Computed values

Q: What does HSE06 give for InPd7 (I4/mmm) (+3% uniaxial strain along [100], other dimensions held) (remark: without LO-TO splitting)?
A: The ω_max(Γ) is 194 1/cm.

Task: estimate the rVV10 result for CTe2 (carbon ditelluride) (Pa-3) (at 6 GPa) (remark: without LO-TO splitting).
Answer: ω_max(Γ) 1035 1/cm

Task: estimate the HISS result for SrMg2H6 (P-31m) (remark: without LO-TO splitting).
Answer: ω_max(Γ) 1373 1/cm

Q: What does r2SCAN+D3(BJ) give for AsBiSe3 (R3m) (at 1 GPa) (remark: without LO-TO splitting)?
A: The ω_max(Γ) is 223 1/cm.

Task: estimate the PET-OMat-S+D3(BJ) (machine-learned potential) result for S4Se2Sn2Zr (P3m1) (at 2 GPa) (remark: without LO-TO splitting).
Answer: ω_max(Γ) 352 1/cm

Q: What does MACE-MPA-0 (machine-learned potential) give for BaO6PdPt2 (Cmmm) (on the lattice of SrPdPt2O6) (remark: without LO-TO splitting)?
A: The ω_max(Γ) is 631 1/cm.

Task: estimate the PBEsol result for BeS (beryllium sulfide) (P42/mnm) (remark: without LO-TO splitting).
Answer: ω_max(Γ) 628 1/cm

Task: estimate the PBEsol result for InGaAsSb (P-4m2) (remark: without LO-TO splitting).
Answer: ω_max(Γ) 234 1/cm

Task: estimate the r2SCAN result for Ge3RhSr (I4mm) (remark: without LO-TO splitting).
Answer: ω_max(Γ) 235 1/cm

Task: estimate the r2SCAN result for GeSi5C2 (Amm2) (remark: without LO-TO splitting).
Answer: ω_max(Γ) 633 1/cm

Task: estimate the PBEsol result for Ba3IrO6 (C2/m) (remark: not the ground state; without LO-TO splitting).
Answer: ω_max(Γ) 709 1/cm

Q: What does BLYP give for alpha-PbO2-type SnO2 (Pbcn) (remark: without LO-TO splitting)?
A: The ω_max(Γ) is 673 1/cm.
In the lab, SnO2 (rutile, P42/mnm) shows a highest zone-centre phonon of 776 cm⁻¹ (single crystal, B2g, Raman).

Task: estimate the r2SCAN result for AuInTe2 (P1) (+1.6% biaxial strain in the (001) plane) (remark: without LO-TO splitting).
Answer: ω_max(Γ) 189 1/cm

Task: estimate the HISS result for Ag2AuPd5 (P2/m) (remark: without LO-TO splitting).
Answer: ω_max(Γ) 202 1/cm

Task: estimate the PET-MAD-S 1.6 (machine-learned potential) result for MoSiTi2 (Ama2) (remark: without LO-TO splitting).
Answer: ω_max(Γ) 329 1/cm

Q: What does PET-OMat-S (machine-learned potential) give for BaCaMg (I4mm) (+2% biaxial strain in the (110) plane) (remark: without LO-TO splitting)?
A: The ω_max(Γ) is 170 1/cm.